Calculated properties

Q: What does DFT (LDA) give for a sheet of InS?
A: The average nearest-neighbor distance is 2.501 Å, the vertical distance between the top and bottom atoms is 3.093 Å, the unit-cell edge length a is 3.838 Å, the lattice parameter b is 10.85 Å and the mean S-site bond distance (CN = 3) is 2.519 Å.

Task: estimate the DFT (r2SCAN) result for rutile CoF2 (-3.6% biaxial strain in the (001) plane, other dimensions held).
Answer: average nearest-neighbor distance 1.936 Å, shortest Co–neighbor distance in the first coordination shell 1.936 Å and distance from cobalt to the furthest atom in its first coordination sphere 2.018 Å

Q: What does DFT-PBE give for V2ReRu [Fm-3m] (on the lattice of Ta2ReRu)?
A: The average nearest-neighbor distance is 2.761 Å and the mean V-site bond distance (CN = 8) is 2.761 Å.

Task: estimate the DFT-PBEsol result for Mg2Cd4Se3Te3 [P3m1, #156] (-2.4% uniaxial strain along [11-20], other dimensions held).
Answer: average nearest-neighbor distance 2.638 Å, shortest Te–neighbor distance in the first coordination shell 2.725 Å and distance from tellurium to the furthest atom in its first coordination sphere 2.788 Å

Task: estimate the DFT-PBE result for δ2-MoN (+2.25% biaxial strain in the (10-10) plane, other dimensions held).
Answer: average nearest-neighbor distance 2.210 Å, shortest N–neighbor distance in the first coordination shell 2.210 Å and distance from nitrogen to the furthest atom in its first coordination sphere 2.217 Å

Task: estimate the rVV10 result for ordered Mo0.5W0.5Te2 [C2/m, #12] (-1.5% uniaxial strain along [010], other dimensions held).
Answer: average nearest-neighbor distance 2.758 Å, shortest Mo–neighbor distance in the first coordination shell 2.756 Å and distance from molybdenum to the furthest atom in its first coordination sphere 2.769 Å

Q: What does DFT (LDA) give for pyrite-type NiSe2 [Pa-3, #205] (on the lattice of CuSe2)?
A: The average nearest-neighbor distance is 2.488 Å and the mean Ni-site bond distance (CN = 6) is 2.488 Å.

Q: What does DFT-PBEsol give for ordered Sc0.5Al0.5N [P-6m2, #187] (on the lattice of InAlN2)?
A: The average nearest-neighbor distance is 2.053 Å and the mean Sc-site bond distance (CN = 5) is 2.151 Å.

Task: estimate the DFT-PBEsol result for hexagonal close-packed Ru (-3.6% biaxial strain in the (11-20) plane, other dimensions held).
Answer: average nearest-neighbor distance 2.544 Å, shortest Ru–neighbor distance in the first coordination shell 2.544 Å and distance from ruthenium to the furthest atom in its first coordination sphere 2.692 Å

Q: What does rev-vdW-DF2 give for Sn4SSe2Te [Pm, #6] (on the lattice of Ge4SSe2Te)?
A: The average nearest-neighbor distance is 2.718 Å and the mean Sn-site bond distance (CN = 3) is 2.767 Å.

Q: What does DFT-PBE give for Ta3SnSe6 [P6_3/mcm, #193] (on the lattice of Ta3SnS6)?
A: The average nearest-neighbor distance is 2.588 Å and the mean Se-site bond distance (CN = 3) is 2.577 Å.

Task: estimate the DFT-PBEsol result for Al3Te4 [Fd-3m, #227] (on the lattice of In3Te4).
Answer: average nearest-neighbor distance 2.908 Å and first-shell ⟨d⟩ at the Al site 2.948 Å

Task: estimate the DFT-PBE result for SiGeC14 [Imm2] (+3% biaxial strain in the (001) plane, other dimensions held).
Answer: average nearest-neighbor distance 1.623 Å, shortest C–neighbor distance in the first coordination shell 1.548 Å and distance from carbon to the furthest atom in its first coordination sphere 1.833 Å

Q: What does PBE+D3(BJ) give for SrSbSe2F [P4/nmm, #129] (+2.4% biaxial strain in the (001) plane, other dimensions held)?
A: The average nearest-neighbor distance is 2.627 Å, the shortest Sb–neighbor distance in the first coordination shell is 2.555 Å and the distance from antimony to the furthest atom in its first coordination sphere is 2.555 Å.

Task: estimate the DFT-PBE result for a sheet of ZrSnS4 (on the lattice of ZrSnSe4).
Answer: average nearest-neighbor distance 2.596 Å, vertical distance between the top and bottom atoms 2.811 Å and mean S-site bond distance (CN = 3) 2.625 Å

Q: What does DFT-PBEsol give for Hf2Ta3C5 [R-3m, #166] (+1% uniaxial strain along [1-100], other dimensions held)?
A: The average nearest-neighbor distance is 2.248 Å, the shortest C–neighbor distance in the first coordination shell is 2.231 Å and the distance from carbon to the furthest atom in its first coordination sphere is 2.314 Å.

Q: What does DFT-PBEsol give for B2PN [P-4m2] (-2.4% biaxial strain in the (001) plane, other dimensions held)?
A: The average nearest-neighbor distance is 1.697 Å, the shortest N–neighbor distance in the first coordination shell is 1.641 Å and the distance from nitrogen to the furthest atom in its first coordination sphere is 1.641 Å.

Q: What does DFT-PBEsol give for HfZr2SnO8 [Amm2, #38] (+6.75% shear strain between [001] and [100])?
A: The average nearest-neighbor distance is 2.043 Å, the shortest Sn–neighbor distance in the first coordination shell is 2.053 Å and the distance from tin to the furthest atom in its first coordination sphere is 2.073 Å.

Task: estimate the DFT-PBEsol result for a two-dimensional structure of GeBi2Te4 (+1% biaxial strain in its plane).
Answer: average nearest-neighbor distance 3.009 Å, vertical distance between the top and bottom atoms 11.01 Å, shortest Bi–neighbor distance in the first coordination shell 3.035 Å and distance from bismuth to the furthest atom in its first coordination sphere 3.228 Å

Task: estimate the DFT-PBEsol result for a two-dimensional structure of Ti2Sn2S7Se (+3.2% uniaxial strain along a shortest lattice vector, other dimensions held).
Answer: average nearest-neighbor distance 2.467 Å, vertical distance between the top and bottom atoms 2.999 Å, shortest Ti–neighbor distance in the first coordination shell 2.369 Å and distance from titanium to the furthest atom in its first coordination sphere 2.641 Å

Q: What does PBE+D3(BJ) give for HgClI [P-4m2] (+4.5% shear strain between [100] and [001])?
A: The average nearest-neighbor distance is 2.661 Å, the shortest Hg–neighbor distance in the first coordination shell is 2.497 Å and the distance from mercury to the furthest atom in its first coordination sphere is 2.863 Å.

Q: What does DFT-PBE give for a two-dimensional structure of AsSbSe2Te?
A: The average nearest-neighbor distance is 2.794 Å, the vertical distance between the top and bottom atoms is 6.966 Å, the unit-cell edge length a is 4.013 Å and the mean As-site bond distance (CN = 3) is 2.685 Å.

Task: estimate the DFT-PBEsol result for a sheet of VSSe (on the lattice of MoSSe).
Answer: average nearest-neighbor distance 2.382 Å, vertical distance between the top and bottom atoms 3.216 Å and mean V-site bond distance (CN = 6) 2.408 Å

Q: What does DFT-PBEsol give for a two-dimensional structure of HfTi2Se6 (-1.2% uniaxial strain in its plane, at right angles to a shortest lattice vector)?
A: The average nearest-neighbor distance is 2.555 Å, the vertical distance between the top and bottom atoms is 3.138 Å, the shortest Hf–neighbor distance in the first coordination shell is 2.624 Å, the distance from hafnium to the furthest atom in its first coordination sphere is 2.633 Å and the in-plane transverse strain is 0.315 %.